Computed values

Crystal	Symmetry	Theory	Remark	Result	experiment
Cr(SH)S	R3m, No. 160	r2SCAN+rVV10	-	electron DOS mass 2.80 m₀; m*e along the lightest axis 1.05 m₀; maximum directional electron effective mass 1.09 m₀; CB to CB+1 separation ΔE at the CBM k-point 0.90 eV; density of states effective mass of holes mdh 11.48 m₀; lowest hole effective mass in any crystal direction 2.93 m₀	-
KTaOF4	Immm, No. 71	r2SCAN	-	formation energy -3.40 eV/atom	-
Na2LiBaH4F	I4/mcm	r2SCAN+rVV10	-	calculated electronic band gap 3.33 eV	-
Ra3Ga3NbSi2O14	P321	an optimally tuned hybrid (PBE-based, with a spin-orbit correction)	-	calculated Eg,dir − Eg,fund (OT hybrid functional) 0.00 eV	-
Ni2RuBe2 intermetallic	I4/mmm, No. 139	r2SCAN	-	degree of current spin polarization (negative when minority-spin dominated) 2 %; ħω_p (minimum over directions) 4.47 eV; largest principal plasma frequency 6.99 eV; resistivity scaling figure of merit ρ0 × λ 6.2 10⁻¹⁶ Ω m²; ρ0λ along the optimal transport axis 4.8 10⁻¹⁶ Ω m²; ρλ figure of merit along the least favorable axis 14.3 10⁻¹⁶ Ω m²	-
KIO3 (potassium iodate)	P1, No. 1	r2SCAN	-	mass density 3.98 g/cm3; energy relative to competing phases -95 meV/atom; atomisation energy per atom 3.12 eV/atom	KIO3 (monoclinic): density 3.93 g/cm³ (305 K)
rubidium lithium titanium telluride Rb2Li2TiTe4	P42/mcm, No. 132	r2SCAN+rVV10	-	formation energy -1.15 eV/atom	-
CsKSc2O4	Pm	r2SCAN	-	mass density 4.50 g/cm3; energy relative to competing phases 98 meV/atom; atomisation energy per atom 5.49 eV/atom	-
AgAuCl4 (silver tetrachloroaurate)	I4/mcm, No. 140	r2SCAN+rVV10	-	electric field gradient Vzz at the Cl site 27.12 10²¹ V/m²; asymmetry parameter of the electric field gradient at the chlorine site 0.34; chlorine-35 nuclear quadrupole resonance (NQR) frequency 27.29 MHz; magnitude of the quadrupole coupling constant (QCC) of ³⁵Cl 53.57 MHz	-
galena (lead(II) sulfide)	-	r2SCAN, of the electrons alone, at long wavelengths	-	refractive index 3.737; n_max − n_min 0.000	refractive index 4 (at 1000 nm)
CaSb2 (calcium diantimonide)	P21/m, No. 11	r2SCAN+rVV10	-	solar absorptance αs (flat surface) 46 %; quasi-static Q_LSPR (−ε1/ε2) at 1064 nm 0.00; reflectance (1064 nm) 54 %; visible light transmission (VLT) at 10 nm film thickness 20 %; difference in %R between polarizations (λ = 1064 nm) 11 points	-
α-praseodymium metaborate	-	r2SCAN	-	mass density 4.33 g/cm3; energy relative to competing phases -1 meV/atom	-
ZnB2O4 (zinc metaborate)	C2, No. 5	r2SCAN+rVV10	-	formation energy -2.30 eV/atom	-
Rb4Ta3SbO12	C2	r2SCAN	without LO-TO splitting	maximum zone-center phonon frequency (no LO-TO splitting) 877 cm⁻¹	-
KBiS2	R-3m	r2SCAN	-	high-frequency dielectric constant 6.91; frequency of the lowest-lying optic mode at the zone centre 61 cm⁻¹; highest phonon frequency at Γ with the non-analytical term correction 271 cm⁻¹; wavenumber of the lowest infrared-active vibration 61 cm⁻¹; static birefringence 5.34	-
cesium potassium hafnium chloride CsKHfCl6	P-43m, No. 215	r2SCAN	-	frequency of the highest optical mode at q = 0 neglecting LO–TO splitting 334 cm⁻¹; frequency of the most intense Raman mode in the 120–400 cm⁻¹ range 164 cm⁻¹; Raman efficiency of the most intense line between 120 and 400 cm⁻¹ 177.8 10⁻⁹ per cm and steradian; Raman efficiency summed over all non-longitudinal modes between 120 and 400 cm⁻¹ 291.8 10⁻⁹ per cm and steradian; area of the most intense Raman band in the 120–400 cm⁻¹ range as a percentage of the full-spectrum area 55 %	-